Calculated properties

MoO3, ultrathin sheet, +1.2% in-plane biaxial strain / HSE06@PBE / calculated smallest direct gap: 4.372 eV
CdAs (space group #225) / optB86b-vdW / density of states within about 0.2 eV of the Fermi level: 0.577 states/eV per atom / mean Fermi velocity: 8.850 10⁵ m/s
GaBP2 (space group #156) / vdW-DF-C09 / volume: 16.0 Å³ per atom
Sb2Se2Te, ultrathin sheet / r²SCAN+D4 / hole mass (harmonic mean over directions): 0.668 m_e
MnNi3O4 (space group #10), under biaxial strain of +2% in the (001) plane / GGA-PBE / net magnetic moment: 0.00 μB per atom
ScMnP (space group I41md) / GGA-PBE / lattice constant a: 3.724 Å / lattice constant c: 41.71 Å
BaCaHfZrO6 (space group Pmmm) / GGA-PBEsol / lattice constant a: 4.123 Å / lattice constant b: 5.837 Å / lattice constant c: 5.842 Å / density: 6.415 g/cm³ / mean distance to the nearest neighbour: 2.227 Å
ordered WTaSe3.5Te0.5 (space group #6) / r²SCAN+D3(BJ) / density of states within about 0.4 eV of the Fermi level: 0.398 states/eV per atom